Calculated properties

ordered Mg0.2Cd0.4Zn0.4O [Imm2]
functional: MACE-MPA-0+D3(BJ) (machine-learned potential)
V/N: 13.7 A^3/atom

W7Ge [Pm-3], fixed V7Ge cell
functional: LDA
computed energy band gap: 0.00 eV

ordered Mg0.5Hg0.5S [R-3m], (0001) biaxial strain, ε = +0.5%
functional: LDA
ΔE vs. the undeformed cell: 0.175 meV atom⁻¹
average in-plane stress (tensile positive): 0.369 GPa

lead(IV) sulfide (PbS2) [P63mc]
functional: LDA
remark: doubtful: the gap is so narrow that the bands may be crossed or inverted
computed energy band gap: 0.03 eV